* AuSn4 in Ccce, on the lattice of PdSn4: DFT (PBEsol) mean nearest-neighbour distance 2.812 Å, mean bond length between the Au site and its 8 nearest neighbours 2.835 Å